Simulation summary

Within DFT-LDA, VReS3Se in P3m1, No. 156 (on the lattice of WReS3Se) is found to have a density of states N(E) averaged over approximately EF ± 0.2 eV of 0.892 states/eV per atom and a max. atomic spin moment ms of 0.000 μB.

Within r2SCAN meta-GGA, InGa2BAs2P2 in Cm, No. 8 is found to have an orientationally averaged effective hole mass (harmonic average) of 0.168 m_0, a maximum phonon frequency at Γ (simulation cell) of 619.8 cm^-1 and an energy of mixing ΔE_mix (reference states: InGa2BAs4 and InGa2BP4, both in space group Cm) of -3.493 meV per atom.